Calculations on BaPdCuSi (space group R3m) with r²SCAN yield a number of electrons in occupied 3p states per Si atom of 3.5 and an occupied Si 3p band center relative to the Fermi level of -2.92 eV.
Calculations on C$_{5}$H$_{10}$N$_{2}$O$_{8}$Zn (space group P$\bar{1}$, #2) with r2SCAN+rVV10 yield a number of electrons in occupied 2p states per N atom of 3.4, a centre of gravity of the occupied N 2p states with respect to the top of the valence band of -4.71 eV, a number of electrons in occupied 1s states per H atom of 0.4, a centre of gravity of the occupied H 1s states with respect to the top of the valence band of -6.66 eV, a number of electrons in occupied 3d states per Zn atom of 10 and a centre of gravity of the occupied Zn 3d states with respect to the top of the valence band of -3.37 eV.
With r²SCAN, we obtain for Ag$_{3}$Au (space group Pmmn, #59) a number of electrons in occupied 4d states per Ag atom of 9.9, an occupied Ag 4d band center relative to the Fermi level of -4.68 eV, a number of electrons in occupied 5d states per Au atom of 9.8 and an occupied Au 5d band center relative to the Fermi level of -4.31 eV.
Calculations on C$_{13}$H$_{12}$ClNO$_{2}$ (space group P$\bar{1}$, #2) with r2SCAN+rVV10 yield a number of electrons in occupied 2p states per N atom of 3.5, a centre of gravity of the occupied N 2p states with respect to the top of the valence band of -3.46 eV, a number of electrons in occupied 3p states per Cl atom of 5.1 and a centre of gravity of the occupied Cl 3p states with respect to the top of the valence band of -3.11 eV.
With r²SCAN, we obtain for AsGd$_{2}$O$_{2}$SbZn$_{2}$ (space group P4mm, #99) a number of electrons in occupied 4p states per As atom of 4.4, a centre of gravity of the occupied As 4p states with respect to the top of the valence band of -3.12 eV, a number of electrons in occupied 2p states per O atom of 4.8 and a centre of gravity of the occupied O 2p states with respect to the top of the valence band of -4.71 eV.
Calculations on AgGa$_{3}$Sr (space group I4mm, #107) with r²SCAN yield a number of electrons in occupied 4d states per Ag atom of 9.7, an occupied Ag 4d band center relative to the Fermi level of -5.39 eV, a number of electrons in occupied 4s states per Ga atom of 1.2, an occupied Ga 4s band center relative to the Fermi level of -6.17 eV, a number of electrons in occupied 4p states per Ga atom of 2.3 and an occupied Ga 4p band center relative to the Fermi level of -2.96 eV.
With r2SCAN+rVV10, we obtain for NPtSr$_{6}$ (space group C2/m, #12) a number of electrons in occupied 5d states per Pt atom of 9.6, an occupied Pt 5d band center relative to the Fermi level of -3.01 eV, a number of electrons in occupied 2p states per N atom of 4.9 and an occupied N 2p band center relative to the Fermi level of -2.11 eV.
With r2SCAN+rVV10, we obtain for AsBa$_{7}$Bi$_{2}$O$_{2}$ (space group I4/mmm, #139) a number of electrons in occupied 4s states per As atom of 1.8, an occupied As 4s band center relative to the Fermi level of -10.57 eV, a number of electrons in occupied 4p states per As atom of 4.8, an occupied As 4p band center relative to the Fermi level of -2.66 eV, a number of electrons in occupied 2p states per O atom of 5.3 and an occupied O 2p band center relative to the Fermi level of -4.43 eV.
With r²SCAN, we obtain for As$_{2}$O$_{8}$TlY (space group I$\bar{4}$m2, #119) a number of electrons in occupied 4s states per As atom of 0.5, a centre of gravity of the occupied As 4s states with respect to the top of the valence band of -7.88 eV, a number of electrons in occupied 4p states per As atom of 1.2, a centre of gravity of the occupied As 4p states with respect to the top of the valence band of -4.19 eV, a number of electrons in occupied 2p states per O atom of 4.9 and a centre of gravity of the occupied O 2p states with respect to the top of the valence band of -1.95 eV.
Calculations on CNOZr$_{6}$ (space group P4$_{2}$nm, #102) with r²SCAN yield a number of electrons in occupied 4d states per Zr atom of 2.9, an occupied Zr 4d band center relative to the Fermi level of -2.01 eV, a number of electrons in occupied 2p states per C atom of 3.3, an occupied C 2p band center relative to the Fermi level of -3.37 eV, a number of electrons in occupied 2p states per O atom of 4.8 and an occupied O 2p band center relative to the Fermi level of -7.05 eV.
With r²SCAN, we obtain for As$_{2}$Rh$_{3}$ (space group P2$_{1}$/m, #11) a number of electrons in occupied 4d states per Rh atom of 8.3, an occupied Rh 4d band center relative to the Fermi level of -2.74 eV, a number of electrons in occupied 4s states per As atom of 1.6, an occupied As 4s band center relative to the Fermi level of -11.88 eV, a number of electrons in occupied 4p states per As atom of 3.3 and an occupied As 4p band center relative to the Fermi level of -4.42 eV.
With r²SCAN, we obtain for Ir$_{2}$La$_{6}$RhRu (space group R3, #146) a number of electrons in occupied 5d states per La atom of 2.1, an occupied La 5d band center relative to the Fermi level of -2.09 eV, a number of electrons in occupied 4f states per La atom of 0.2, an occupied La 4f band center relative to the Fermi level of -1.95 eV, a number of electrons in occupied 4d states per Ru atom of 7.5 and an occupied Ru 4d band center relative to the Fermi level of -1.73 eV.
With r²SCAN, we obtain for Ba3CaIr2O9 (space group P-3m1) a number of electrons in occupied 5p states per Ba atom of 5.9, an occupied Ba 5p band center relative to the Fermi level of -11.95 eV, a number of electrons in occupied 5d states per Ir atom of 6.3, an occupied Ir 5d band center relative to the Fermi level of -4.67 eV, a number of electrons in occupied 2p states per O atom of 5.1 and an occupied O 2p band center relative to the Fermi level of -3.54 eV.
With r2SCAN+rVV10, we obtain for C16H24N2NiO14S2 (space group P-1) a number of electrons in occupied 2p states per N atom of 1.9, a centre of gravity of the occupied N 2p states with respect to the top of the valence band of -8.59 eV, a number of electrons in occupied 1s states per H atom of 0.5, a centre of gravity of the occupied H 1s states with respect to the top of the valence band of -6.77 eV, a number of electrons in occupied 3d states per Ni atom of 8.2 and a centre of gravity of the occupied Ni 3d states with respect to the top of the valence band of -1.07 eV.
Calculations on In$_{4}$Rh$_{2}$Y$_{5}$ (space group Pbam, #55) with r²SCAN yield a number of electrons in occupied 4d states per Y atom of 2.0, an occupied Y 4d band center relative to the Fermi level of -2.03 eV, a number of electrons in occupied 4d states per Rh atom of 8.4, an occupied Rh 4d band center relative to the Fermi level of -2.34 eV, a number of electrons in occupied 5s states per In atom of 1.2 and an occupied In 5s band center relative to the Fermi level of -5.76 eV.
Calculations on Ce$_{2}$PbRb$_{3}$S$_{6}$ (space group C2/m, #12) with r2SCAN+rVV10 yield a number of electrons in occupied 4p states per Rb atom of 6.0, an occupied Rb 4p band center relative to the Fermi level of -11.11 eV, a number of electrons in occupied 6s states per Pb atom of 1.9, an occupied Pb 6s band center relative to the Fermi level of -6.97 eV, a number of electrons in occupied 6p states per Pb atom of 1.5 and a number of electrons in occupied 5d states per Ce atom of 1.9.
With r²SCAN, we obtain for Au$_{2}$Ca$_{3}$In (space group P4/mmm, #123) a number of electrons in occupied 5d states per Au atom of 9.8, an occupied Au 5d band center relative to the Fermi level of -4.66 eV, a number of electrons in occupied 5s states per In atom of 1.5, an occupied In 5s band center relative to the Fermi level of -5.05 eV, a number of electrons in occupied 5p states per In atom of 2.8 and an occupied In 5p band center relative to the Fermi level of -1.40 eV.
With r2SCAN+rVV10, we obtain for AuCuSb$_{2}$Sr$_{2}$ (space group P$\bar{6}$m2, #187) a number of electrons in occupied 5p states per Sb atom of 4.5 and an occupied Sb 5p band center relative to the Fermi level of -3.15 eV.
With r²SCAN, we obtain for Cl$_{6}$NbO$_{4}$Pr$_{3}$ (space group P6$_{3}$/m, #176) a number of electrons in occupied 3p states per Cl atom of 5.4 and a centre of gravity of the occupied Cl 3p states with respect to the top of the valence band of -1.44 eV.
Calculations on BaSe$_{3}$SrZn (space group Pnma, #62) with r2SCAN+rVV10 yield a number of electrons in occupied 5p states per Ba atom of 6.0, a centre of gravity of the occupied Ba 5p states with respect to the top of the valence band of -12.07 eV, a number of electrons in occupied 3d states per Zn atom of 10, a centre of gravity of the occupied Zn 3d states with respect to the top of the valence band of -6.33 eV, a number of electrons in occupied 4p states per Se atom of 5.4 and a centre of gravity of the occupied Se 4p states with respect to the top of the valence band of -1.53 eV.
Calculations on BaBr$_{6}$MgPb (space group P$\bar{3}$1c, #163) with r2SCAN+rVV10 yield a number of electrons in occupied 5p states per Ba atom of 6.0, a centre of gravity of the occupied Ba 5p states with respect to the top of the valence band of -11.63 eV, a number of electrons in occupied 6s states per Pb atom of 2.0, a centre of gravity of the occupied Pb 6s states with respect to the top of the valence band of -6.09 eV, a number of electrons in occupied 6p states per Pb atom of 1.4 and a number of electrons in occupied 4p states per Br atom of 5.6.
With r²SCAN, we obtain for ScHf2Zr4Ti (space group P4/mmm) a number of electrons in occupied 3d states per Sc atom of 1.7, an occupied Sc 3d band center relative to the Fermi level of -1.26 eV, a number of electrons in occupied 5d states per Hf atom of 3.1, an occupied Hf 5d band center relative to the Fermi level of -1.39 eV, a number of electrons in occupied 4d states per Zr atom of 3.2 and an occupied Zr 4d band center relative to the Fermi level of -1.39 eV.
Calculations on I$_{6}$InLi$_{2}$Sb (space group R$\bar{3}$, #148) with r2SCAN+rVV10 yield a number of electrons in occupied 5p states per I atom of 5.4 and a centre of gravity of the occupied I 5p states with respect to the top of the valence band of -2.62 eV.
With r²SCAN, we obtain for Cd2(SeO4)(OH)2 (space group C2/c) a number of electrons in occupied 4d states per Cd atom of 9.9, a centre of gravity of the occupied Cd 4d states with respect to the top of the valence band of -5.86 eV, a number of electrons in occupied 1s states per H atom of 0.3, a centre of gravity of the occupied H 1s states with respect to the top of the valence band of -5.26 eV, a number of electrons in occupied 4p states per Se atom of 1.4 and a centre of gravity of the occupied Se 4p states with respect to the top of the valence band of -5.60 eV.